{"formula": "bare W(110)", "case": "surface W atom (bonded to 10 W, and to Si of the adsorbate; level with the adsorbate-free surface's top heavy atom) beside reacted SiMe2(NMe2)2 (split into C5H15N2Si (on W) and CH3 (on W)), coverage 0.88 per nm²", "xc": "r²SCAN ΔSCF on r²SCAN+rVV10 geometries", "remark": "its lab check passed, but had no case like this; other products may be lower", "Fermi-referenced W 4f7/2 XPS binding energy calibrated to a single measured peak [eV]": 30.92, "W 4f7/2 relative binding energy (substrate line set to zero) [eV]": -0.47, "initial-state contribution to the W 4f7/2 core-level shift relative to the substrate peak [eV]": -0.37, "W 4f7/2 final-state shift vs. the substrate line [eV]": -0.10}